Computed values

An In atom (with a share of the trapped electrons; neighbours O at 2.11, 2.15 and 2.18 Å; nearest metal Zn at 2.60 Å; 2.73 Å from the defect) at interstitial H (charge -1; as a hydroxyl; nearest metals Ga at 2.5 Å, Zn at 2.5 Å, In at 2.7 Å, Zn at 3.0 Å and In at 3.1 Å) in amorphous InGaZnO4 of low density (5.24 g/cm³) was studied in LAK on r2SCAN geometries (remark: such values missed their lab check, which had only other elements; a learned potential made the glass; it may ionize in a larger cell; metals trap two of the electrons, and in HSE06 such forms are almost never as stable as charge +1; includes a lasting rearrangement of the glass; the sign means little, as η is near 1), where its quadrupole coupling C_Q of ¹¹⁵In equals 299 MHz and its field-gradient asymmetry η equals 0.98.

An In atom (bonded to 5 O; 3.94 Å from the defect) at an O vacancy holding one H (charge -1; as H on metal; the missing O was bonded to 3 In and 1 Zn; nearest metals Zn at 1.8 Å, In at 1.8 Å, In at 2.2 Å, Zn at 2.9 Å and In at 3.2 Å) in amorphous In-Zn-O with In:Zn = 2:1 was studied in r2SCAN (remark: such values missed their lab check, which had only other elements; a learned potential made the glass; it may ionize in a larger cell; metals trap two of the electrons, and in HSE06 such forms are almost never as stable as charge +1), where its quadrupole coupling C_Q of ¹¹⁵In equals 324 MHz and its field-gradient asymmetry η equals 0.20.

Within HSE06 on r2SCAN geometries, an In atom (bonded to 5 O; 3.14 Å from the defect) at interstitial H (charge -1; as a hydroxyl; nearest metals In at 2.5 Å, In at 2.5 Å, In at 2.8 Å, In at 3.0 Å and In at 3.1 Å) in amorphous In-Ga oxide (In:Ga = 3:1) (remark: such values missed their lab check, which had only other elements; a learned potential made the glass; it may ionize in a larger cell; metals trap two of the electrons, and in HSE06 such forms are almost never as stable as charge +1; includes a lasting rearrangement of the glass) is found to have a quadrupole coupling C_Q of ¹¹⁵In of 310 MHz.

An In atom (bonded to 6 O at 2.11 to 2.24 Å) in amorphous InGaZnO_x (In/Ga/Zn molar ratio 4/1/1) (quenched, defect-free, sample ID 1) was studied in r2SCAN with semicore states (remark: such values missed their lab check, which had only other elements; a learned potential made the glass), where its quadrupole coupling C_Q of ¹¹⁵In equals 138 MHz.

An In atom (bonded to 6 O at 2.09 to 2.33 Å) in amorphous In-Zn-O with In:Zn = 1:1 (quenched, defect-free, sample ID 4) was studied in r2SCAN (remark: such values missed their lab check, which had only other elements; a learned potential made the glass), where its quadrupole coupling C_Q of ¹¹⁵In equals -239 MHz and its field-gradient asymmetry η equals 0.51.

An In atom (neighbours O at 2.06, 2.15, 2.18, 2.20 and 2.23 Å; nearest metal Zn at 2.95 Å; 3.83 Å from the defect) at interstitial H (charge +1; as a hydroxyl; nearest metals Zn at 2.3 Å, In at 2.6 Å, In at 2.7 Å, In at 2.8 Å and In at 2.9 Å) in amorphous In-Ga-Zn oxide (In:Ga:Zn = 5:1:3) was studied in HSE06 on r2SCAN geometries (remark: such values missed their lab check, which had only other elements; a learned potential made the glass), where its quadrupole coupling C_Q of ¹¹⁵In equals 328 MHz and its field-gradient asymmetry η equals 0.69.

Within HSE06 on r2SCAN geometries, an In atom (with a share of the trapped electrons; neighbours O at 2.11 and 2.18 Å; nearest metal In at 2.83 Å; 1.76 Å from the defect) at an O vacancy holding one H (charge -1; as H on metal; the missing O was bonded to 2 In and 1 Ga; nearest metals In at 1.8 Å, In at 2.1 Å, Ga at 2.1 Å, In at 3.7 Å and Ga at 3.7 Å) in amorphous In-Ga-O with In:Ga = 1:1 (remark: such values missed their lab check, which had only other elements; a learned potential made the glass; metals trap two of the electrons, and in HSE06 such forms are almost never as stable as charge +1) is found to have a quadrupole coupling C_Q of ¹¹⁵In of -532 MHz and a field-gradient asymmetry η of 0.86.

An In atom (bonded to 6 O; 2.81 Å from the defect) at interstitial H (charge -1; as a hydroxyl; nearest metals In at 2.7 Å, In at 2.8 Å, In at 2.8 Å, In at 2.8 Å and In at 2.9 Å) in amorphous In-Zn oxide (In:Zn = 5:1) was studied in r2SCAN (remark: such values missed their lab check, which had only other elements; a learned potential made the glass; metals trap two of the electrons, and in HSE06 such forms are almost never as stable as charge +1; includes a lasting rearrangement of the glass), where its quadrupole coupling C_Q of ¹¹⁵In equals 137 MHz and its field-gradient asymmetry η equals 0.15.